Computed values

* clean monoclinic HfO2(-111) surface, surface O atom (bonded to 2 Hf, and to C of the adsorbate; level with the adsorbate-free surface's top heavy atom) beside intact adsorbed acetone, areal coverage of 0.76 per square nanometer: HSE06 ΔSCF on r2SCAN+rVV10 geometries (remark: its lab check passed, but had no case like this; a bond of the surface opens) O 1s core ionization energy (relative to the vacuum level of the surface with no adsorbate, calibrated using one experimental peak) 536.53 eV, ΔBE(O 1s) vs. the substrate peak 1.05 eV
* an N vacancy with added OH near the interface of Si3N4 on Si(001), 0.1 Å into the Si from interface 1: HSE06 (remark: one site in one model; the passivant doesn't stay bonded at the defect) net magnetic moment (spin only) in charge state -1 1 μB, maximum on-site spin moment from Hirshfeld partitioning, on Si, charge state -1 0.46 μB
* In-Ga-O in the amorphous phase (In:Ga at. ratio 1:2), O atom (bonded to 1 In and 2 Ga; 3.69 Å from the defect) at interstitial H (charge -1; as a hydroxyl; nearest metals Ga at 2.4 Å, Ga at 2.5 Å, Ga at 2.7 Å, Ga at 2.8 Å and In at 3.2 Å): LAK on r2SCAN geometries (remark: such values missed their lab check; a learned potential made the glass; it may ionize in a larger cell; metals trap two of the electrons, and in HSE06 such forms are almost never as stable as charge +1) nuclear quadrupole coupling constant C_Q of ¹⁷O 5.31 MHz
* W-for-Ir substitution at the coincidence-site-lattice interface of IrAl(110) with O-terminated α-quartz SiO2(0001), areal solute density 1/1.27 nm⁻², commensurate 10:6 surface cells, θ = 0°, ε(SiO2) = 1.4%, -0.6%: r2SCAN (remark: not checked against measurements; an idealized interface, with no sites tried inside the SiO2; the partner has distorted; the host has moments that may be an artifact; the conductor would break within itself first; the fracture surfaces are metastable; the bare oxygen-rich face may have a lower form) surface segregation energy of a substitutional solute from bulk IrAl onto the IrAl fracture surface (< 0 when bound) -1.88 eV
* BPSG with an atomic ratio B:P:Si = 3:2:14 (modeled as Si28B6P4O75), reaction P=O + H2 → P(H)-OH of one molecule with one P=O bond, at one 1.45 Å P=O bond picked for a low product, with the attacked P bonded to 4 O, and the double-bonded O to 1 P: PBE0-D3(BJ) on r2SCAN+rVV10 geometries (remark: barely checked against measurements; the glass is a bond-switching model; other bonds change too; probably about 0.2 eV too low, to judge by coupled cluster on molecules) energy of the activated complex relative to the free gas and the bare glass 2.04 eV, ΔE‡ relative to the molecule's lowest minimum beside the bond 1.71 eV
* copper (Fm-3m, no. 225), Ir_Cu-O_i pair, 108-site supercell, pair separation 2.08 Å, 4 common host neighbors, O coordinated by 5 Cu: r2SCAN (remark: not checked against measurements) Eb (positive if bound) -0.499 eV
* anatase TiO2 co-doped with 1 La and 1 Sb on Ti sites per 16 formula units, most favorable arrangement found, P1 symmetry, no external stress, a ≤ b in the ideal anatase frame: PBEsol on r2SCAN+rVV10 geometries (remark: not checked against measurements; functionals give different space groups) ⟨Z*aa⟩ of La 4.24 e, mean La BEC along b 4.57 e, site-averaged BEC of La along c 4.98 e, ⟨Z*aa⟩ of O -2.98 e, mean O BEC along b -3.00 e, site-averaged BEC of O along c -2.63 e
* CH3C(CH3)NH adsorbed on Al-terminated Ni2Al3(10-11): RPBE//rev-vdW-DF2 (remark: the same calculation in rev-vdW-DF2 missed its lab check) binding energy to the surface (negative if bound) -1.36 eV, ΔEf (vs. CH4(g), NH3(g), H2(g)) 2.12 eV
* niobium disilicide (P6_222, no. 180), Fe_Si center, rich limits from the elemental reference phases or the onset of spontaneous vacancy formation, neglecting secondary compound phases: optB86b-vdW on r2SCAN geometries (remark: not checked against measurements) heat of solution of bulk iron at the Nb-rich limit 0.73 eV, heat of solution of bulk iron at the Si-rich limit 1.53 eV
* reaction ScCp2Cl* → ScCp2* + Cl* on Al/Sc-terminated Al3Sc(111) precovered with 15.3 Al per nm², surface cell area 2.03 nm²: RPBE//rev-vdW-DF2 (remark: the surface itself rearranges; the layer rearranges into a higher form than its reference, and a lower one may exist; only an estimate, as no saddle converged; it binds differently on the clean surface) TS energy shift, covered minus clean surface, gas-referenced 0.13 eV
* near-interface oxygen vacancy in a-HfO2/a-SiO2, 2.7 Å deep in a-HfO2, measured from interface 1: TASK (remark: one site in one model; shallow levels aren't counted; includes a wider rearrangement of the stack; a lower structure may be missing) most stable defect charge state with the Fermi energy at the amorphous HfO2 valence-band edge 2 e, q at EF = E_CBM of amorphous HfO2 0.00 e
* W(110) (clean), gain peak (mostly the C-O stretch of O bonded to C and two W) in the infrared difference spectrum (after less before, reacting groups only, field normal to the surface, 20 cm-1 line width) of the step Mo(CO)6 → Mo(CO)5* + CO*, cell area 1.1 nm²: r2SCAN+rVV10 (remark: such values missed their lab check in r2SCAN+rVV10; the product may have lower forms) harmonic vibrational wavenumber ν̃ 1389 1/cm